First-principles data

Crystal & Space group & Case & Theory & Remark & Result \\
\hline
Ti2AlKO6 & Amm2, #38 & (110) surface plane, 6.4 Å thick film & r2SCAN & - & ionization potential 4.0 eV \\
A-La2O3 & - & (0001) surface plane, 12.1 Å thick film & r2SCAN & - & surface energy 0.8 J/m2 \\
Ruddlesden-Popper PbBa2O4 & I4/mmm, #139 & F on the O site (2-fold site), x_F = 25% & PBE & - & lattice constant a 4.485 Å; lattice constant c 13.89 Å; mean distance from the doped site to its nearest neighbour 2.499 Å; change in volume per atom 8.774 % \\
Al5Sb4Bi & I-4m2, #119 & Te on the Bi site, 1 out of 5 & PBEsol & doubtful: it includes the strain energy of another functional's geometry & substitution energy 0.0 eV \\
IrCoAl2 & - & (110) film, about 8 Å thick, with Ni for the outermost Al & r2SCAN & - & density of states within about 0.2 eV of the Fermi level 0.719 states/eV per atom; spin polarisation near the Fermi level -41.20 %; largest spin moment on one atom 1.938 μB \\
zinc-blende SnGe & - & (110) surface plane, 8.6 Å layer with hydrogen surface passivation & PBEsol & - & electron affinity 3.8 eV \\
LiNaSiH6 & F-43m, #216 & (110) surface plane, 7.5 Å thick film & PBE+D3(BJ) & - & ionization potential 4.6 eV \\
SnNi3 & Pmmn, #59 & (100) surface plane, 4.2 Å thick film & PBE & - & density of states within about 0.2 eV of the Fermi level 1.494 states/eV per atom \\
Pb3Hf2TiO9 & P3m1 & - & PBEsol & doubtful & volume 13 Å³/atom \\
zinc-blende TiC & F-43m & (110) surface, 8.3 Å film & HSE06 & doubtful: the step to a band edge, which was taken from another method's bands, may not hold here & ionization potential 3.8 eV \\
Al2InP3 & Imm2, #44 & (010) surface plane, 12.0 Å thick film & PBE & - & mean distance to the nearest neighbour 2.392 Å; distance between the film's outermost nuclei 10.60 Å; shortest distance between two atoms 2.344 Å \\
SnO2 & P3121 & (0001) surface, 12.8 Å film & PBE & - & mean distance to the nearest neighbour 1.979 Å; distance between the film's outermost nuclei 9.824 Å; shortest distance between two atoms 1.942 Å \\